{"formula": "FeAl2O4", "sg": "I41/amd, no. 141", "case": "at 600 K", "xc": "r2SCAN+U", "frequency below which heat is carried (50%) [cm-1]": 97, "frequency below which heat is carried (90%) [cm-1]": 353}